First-principles data

compound; symmetry; case; method; calculated largest energy gap near the Fermi level [eV]; calculated energy separation between the highest filled and lowest empty states [eV]
rhombohedral Al7As6P; R3m, No. 160; neutral phosphorus antisite on the arsenic site (P(As)) (site 3 of 6), 56-atom host supercell; PBE0; 2.638; 2.638